{"compound": "BeCd4STe4", "space_group": "Imm2", "method": "PBEsol+D3(BJ)", "remark": "doubtful: it includes the strain energy of another functional's geometry", "E_mix (ref. Be5STe4 and Cd5STe4, both Imm2) [meV per atom]": 45.21}